Simulation summary

Compound; Theory; Remark; Enthalpy change of the reaction at 298 K [kJ mol⁻¹]
gas-phase oxidative addition Ru(C2H5)Cp(CO) + SiH2Cl2 → Ru(SiH2Cl)(C2H5)CpCl(CO); PBE0-D3(BJ)//ωB97X-D3(BJ); "the same calculation in ωB97M-V missed its lab check on transition metals' reaction enthalpies; the bond is only partly broken in the product"; -43.4